Formula; Symmetry; Method; Result
tetragonal strontium magnesium platinum antimonide (Sr2MgPt3Sb4); P-4m2; DFT-r2SCAN; Fermi-level DOS including spin-orbit effects 0.27 per eV per atom
tetragonal Ti2NiIr2AgAl2; P-4m2; DFT-r2SCAN; Fermi-level DOS including spin-orbit effects 0.53 per eV per atom
trigonal calcium palladium tin phosphide (Ca3Pd4Sn2P2); P-3m1; DFT-r2SCAN; Fermi-level DOS including spin-orbit effects 0.23 per eV per atom
hexagonal ScAuGa intermetallic; P-6m2; DFT-r2SCAN; Fermi-level DOS including spin-orbit effects 0.30 per eV per atom
tetragonal Pd9InBi2 intermetallic; P4/mmm; DFT-r2SCAN; Fermi-level DOS including spin-orbit effects 0.39 per eV per atom
monoclinic Sc6Si2Te3Se; C2/m; DFT-r2SCAN; Fermi-level DOS including spin-orbit effects 0.41 per eV per atom
triclinic Ni6Ir2Ga intermetallic; P-1; DFT-r2SCAN; Fermi-level DOS including spin-orbit effects 1.05 per eV per atom
tetragonal osmium aluminum silicide (Os3AlSi2); P4/mmm; DFT-r2SCAN; "Fermi-level DOS including spin-orbit effects 0.39 per eV per atom; cohesive energy per atom with spin-orbit coupling (SOC) 6.45 eV atom⁻¹"